Computed values

Crystal & Symmetry & System & Theory & Remark & E$_{surf}$ [J m-2] \\
\hline
InGaPAs & R3m & (11-20) surface, 8.3 Å film & PBEsol & doubtful: it includes the strain energy of another functional's geometry & 0.68 \\
Nb-Mo compound NbMo$_5$ & #65 & (010) facet, 6.7 Å slab & PBE & doubtful: it includes the strain energy of another functional's geometry & 2.77 \\